| compound | space group | system | functional | remark | surface energy [J/m2] |
|---|---|---|---|---|---|
| tetragonal Ni₂MnGa | I4/mmm, No. 139 | (100) face, 7.6 Å slab | MACE-MPA-0 (machine-learned potential) | - | 1.8 |
| orthorhombic ordered Ge₀.₅Si₀.₅O₂ | Cmmm, No. 65 | (010) face, 12.3 Å slab | r²SCAN | doubtful: it includes the strain energy of another functional's geometry | 1.3 |
| L12 PtNi₃ | Pm3̄m, No. 221 | (111) face, 6.2 Å slab | LDA | doubtful: it includes the strain energy of another functional's geometry | 2.7 |
| trigonal TaSi₃C₄ | P3m1, No. 156 | (112̄0) face, 7.8 Å slab | RPBE | doubtful: it includes the strain energy of another functional's geometry | 2.1 |
| LiBiO3 | R-3c | (11-20) surface, 5.4 Å film | PBEsol | - | 1.0 |
| cubic Ru₂FePb | Fm3̄m, No. 225 | (110) face, 8.8 Å slab | PET-OMat-S (machine-learned potential) | - | 1.4 |
| monoclinic ordered Ga₀.₅Al₀.₅ | C2/m, No. 12 | (100) face, 4.7 Å slab | r²SCAN | doubtful: it includes the strain energy of another functional's geometry | 0.7 |
| tetragonal TlInSe2 | I4/mcm | (101) surface, 7.8 Å film | PBE | doubtful: it includes the strain energy of another functional's geometry | 0.4 |